First-principles data

(0 1 0)-oriented BaCu2HfSe4 surface (I222, orthorhombic), 11.5 Å thin film
functional: DFT-PBEsol
electron affinity: 4.1 eV

Cs2TeI4 (I4/mmm), (101) surface, 12.9 Å film
functional: DFT-r2SCAN
electron affinity: 3.3 eV